At the r²SCAN level, Sr₃TiO₅ (I4/mcm, #140) (remark: has imaginary modes) shows an ε_inf of 3.68, a refractive index n of 1.92, an optical anisotropy Δn of 0.043, a normal-incidence reflectivity from ε∞ of 0.099, an electronic contribution to the polarizability of 15.3 Å³ per formula unit and a highest polar longitudinal optical phonon frequency of 847 cm^-1. According to r²SCAN, Sr₃MgPdO₆ (R3̄c, #167) (remark: without LO-TO splitting) has a highest phonon wavenumber at q = 0 (without LO–TO splitting) of 616 cm^-1.